monoclinic Ga2O3, Cl dopant on an O site neighboring a Li dopant on a Ga site, charge +1, spin 1, on the Ga site with 4 O at a mean 1.84 Å and the O site with 3 Ga at a mean 1.91 Å, about Cs symmetry, nucleus: Ga with 4 O at 1.81 to 1.86 Å, 3.26 Å from the atom with the most spin
functional: PBEsol on HSE06 geometries
e²qQ/h for ⁶⁹Ga: -22.6 MHz
Voronoi atomic spin population ρ: -0.002 electrons

a-InGaZnO4 terminated by OH at an areal density of 6.9 nm⁻², band of the Zr-O stretch of OH bonded to In and Zr (one mode per cell) at the reacting site before the step O-ZrCl3* + H2O → O-ZrCl2(OH)* + HCl (earlier: ZrCl4 binds at O-H and loses Cl as HCl), 1.2 nm² cell
functional: DFT (PBEsol)
remark: such values missed their lab check in r2SCAN+rVV10; one small patch, and a learned potential made the glass; other bonds also changed, which the equation doesn't show; less sure, as it couples to atoms that were held
band position (harmonic approximation): 615 1/cm